Calculated properties

Compound; Case; Theory; Remark; Result
Si(100)-(2×1) with one OH and one H on each dimer, all OH on the same side of the dimer row; etch step (*Si)2(*SiH)Si(OH) + HCl(g) → (*Si)(*SiH)SiCl(OH) + *SiH (HCl breaking the Si-Si back bond), cell area 1.18 nm²; rev-vdW-DF2//r²SCAN+rVV10; not checked against measurements; "adsorption energy E_ads prior to reaction, with negative values for exothermic adsorption -0.52 eV; reaction energy from the separated reactants to the product -0.43 eV; product energy relative to the isolated reactants, at the most favourable site found -0.53 eV"
α-cristobalite SiO2(101) with 4.9 single silanols per nm²; "etch step (*NH)2(*O)SiF + H2O(g) → (*NH)2SiF(OH) + *OH (H2O breaking the Si-O back bond; NH in place of two of the site's O neighbours), 1.63 nm² cell"; rev-vdW-DF2//r²SCAN+rVV10; not checked against measurements; "adsorption energy ΔE_ads of the unreacted species (more negative = more strongly bound) -0.66 eV; reaction energy from separated reactants to product 0.18 eV; relative energy of the product at the best site found (separated reactants as zero) 0.05 eV"
Si0.5Ge0.5(100)-(2×1), with one Cl on each dimer atom; etch step Cl2(g) → Cl (held as an anion, near the surface but with no covalent bond to it) + Cl (on the site's own Si and its neighbour Ge), with the surface's Si-Ge parted (the first reaction of Cl2 near the Si-Si back bond of (*Ge)(*GeCl)(*Si)SiCl), cell area 1.22 nm²; r²SCAN+rVV10; "not checked against measurements; one random arrangement of the alloy"; "adsorption energy E_ads prior to reaction, with negative values for exothermic adsorption -0.21 eV; reaction energy from the separated reactants to the product -0.30 eV"